[HSE06 on r²SCAN geometries] amorphous In-Ga-Zn-O (In:Ga:Zn = 1:4:1), O atom (bonded to 2 Ga and 1 Zn; to 2 Ga and 2 Zn without the defect; 3.04 Å from the defect) at an O vacancy holding one H (charge -1; as H on metal; the missing O was bonded to 1 In, 1 Ga and 1 Zn; nearest metals Zn at 2.2 Å, Ga at 2.2 Å, In at 2.5 Å, Ga at 2.8 Å and Zn at 3.1 Å) (remark: such values missed their lab check; a learned potential made the glass; it may ionize in a larger cell; metals trap two of the electrons, and in HSE06 such forms are almost never as stable as charge +1): NQCC C_Q for ¹⁷O = 5.68 MHz
[LAK on r²SCAN geometries] a-Ga-Zn-O (cation ratio Ga:Zn = 1:2), O atom (bonded to 3 Zn; 3.06 Å from the defect) at an O vacancy holding one H (charge -1; as H on metal; the missing O was bonded to 1 Ga and 3 Zn; nearest metals Zn at 1.3 Å, Ga at 1.7 Å, Zn at 2.0 Å, Zn at 2.1 Å and Zn at 3.2 Å) (remark: such values missed their lab check; a learned potential made the glass; it may ionize in a larger cell; metals trap two of the electrons, and in HSE06 such forms are almost never as stable as charge +1): NQCC C_Q for ¹⁷O = 3.15 MHz
[LAK on r²SCAN geometries] amorphous In-Ga-Zn oxide (In:Ga:Zn = 5:1:6), O atom (bonded to 1 In and 3 Zn; to 2 In and 2 Zn without the defect; 2.31 Å from the defect) at an O vacancy holding two H (charge +2; as one H on metal and a hydroxyl; the missing O was bonded to 4 Zn; nearest metals Zn at 1.9 Å, Zn at 1.9 Å, Zn at 2.0 Å, Zn at 2.0 Å and Ga at 3.6 Å) (remark: such values missed their lab check; a learned potential made the glass): NQCC C_Q for ¹⁷O = -2.12 MHz
[LAK on r²SCAN geometries] amorphous In-Ga-Zn-O (In:Ga:Zn = 2:1:3), O atom (bonded to 3 In and 1 Zn; 3.41 Å from the defect) at interstitial H (charge -1; as a hydroxyl; nearest metals In at 2.3 Å, In at 2.5 Å, Zn at 2.5 Å, Zn at 2.6 Å and Zn at 2.7 Å) (remark: such values missed their lab check; a learned potential made the glass; metals trap two of the electrons, and in HSE06 such forms are almost never as stable as charge +1): NQCC C_Q for ¹⁷O = -1.82 MHz
[DFT-r2SCAN] a-Ga-Zn-O (cation ratio Ga:Zn = 2:1), O atom (bonded to 3 Ga; 3.60 Å from the defect) at interstitial H (charge +1; as a hydroxyl; nearest metals Ga at 2.4 Å, Ga at 2.4 Å, Ga at 2.6 Å, Ga at 2.9 Å and Ga at 2.9 Å) (remark: such values missed their lab check; a learned potential made the glass; includes a lasting rearrangement of the glass): NQCC C_Q for ¹⁷O = 3.79 MHz, asymmetry parameter of the nuclear quadrupole interaction = 0.22
[DFT-r2SCAN] a-In-Zn-O (cation ratio In:Zn = 2:1), O atom (bonded to 2 In and 2 Zn; 2.88 Å from the defect) at interstitial H (charge -1; as a hydroxyl; nearest metals Zn at 2.4 Å, Zn at 2.5 Å, Zn at 2.5 Å, Zn at 2.6 Å and In at 3.0 Å) (remark: such values missed their lab check; a learned potential made the glass; it may ionize in a larger cell; metals trap two of the electrons, and in HSE06 such forms are almost never as stable as charge +1): NQCC C_Q for ¹⁷O = -2.44 MHz, asymmetry parameter of the nuclear quadrupole interaction = 0.55
[LAK on r²SCAN geometries] amorphous In-Ga oxide (In:Ga = 3:1), O atom (bonded to 3 In; 3.63 Å from the defect) at an O vacancy (charge +2; the missing O was bonded to 3 In and 1 Ga; nearest metals In at 2.0 Å, In at 2.0 Å, Ga at 2.2 Å, In at 2.6 Å and Ga at 3.7 Å) (remark: such values missed their lab check; a learned potential made the glass; the sign means little, as η is near 1): NQCC C_Q for ¹⁷O = -2.89 MHz
[HSE06 on r²SCAN geometries] amorphous In-Ga-Zn-O (In:Ga:Zn = 1:3:2), O atom (bonded to 2 Ga and 1 Zn at 1.83 to 1.96 Å), quenched, defect-free, sample ID 8 (remark: such values missed their lab check; a learned potential made the glass): NQCC C_Q for ¹⁷O = 6.15 MHz